Simulation summary

bare ZnO(10$\bar{1}$0) in the wurtzite structure, ordered monolayer of the phosphonic acid C6H2F5O3P (R-PO(OH)2 → RPO3H* + H*, R = pentafluorophenyl, H* on a surface anion), surface density 2.98 molecules per nm², 1 in each cell by r²SCAN+rVV10 on rev-vdW-DF2 geometries (remark: this kind of calculation missed its lab check; such changes were mostly too negative) => Φ$_{coated}$ − Φ$_{uncoated}$ (step in E$_{vac}$ at zero band bending) 0.99 eV
In-Y co-doped h-BN-like AlN (16.7% In, 16.7% Y of cation sites), constrained to be planar, zero stress, one Al$_{32}$In$_8$Y$_8$N$_{48}$ special quasirandom structure (SQS) by r²SCAN+rVV10 => effective CN of N 4.0, mean bond distance of N to its bonded neighbours 2.016 angstrom